Computed values

crystal & functional & first defect level above the valence band maximum [eV] & depth of the last level below the conduction band edge [eV] & log10 of the dark current density [A/cm²] \\
\hline
Te defect in 2e14 cm⁻³ doped Si of thickness 1.7 µm & VASP (PBE, one k-point) & 0.506 & 0.382 & -16.6 \\